Simulation summary

At the transition-state theory on rev-vdW-DF2//r2SCAN+rVV10 (no better than guessing on published processes) level, the initial uptake of MoCl5 after the inhibitor pyridine (100 Pa; a full layer wherever it stays) on bare Mo(110) versus amorphous Ta2O5 with 4.7 OH per nm² (precursor at 10 Pa) (remark: this method missed its lab check on sticking probabilities; first steps on ideal surfaces, not a film's selectivity; one patch of a glass that a learned potential made; the slab has a lower form; this approach missed its lab check on selectivity; uptake on Mo(110) may be too high; uptake on Ta2O5 may be too high) shows a log10 of the uptake selectivity for Mo(110) over Ta2O5 (ratio of rates) at 250 °C of 0.0.